Simulation summary

La6NiSn2 (Fm-3m) by DFT-PBEsol => volume 29 Å³ per atom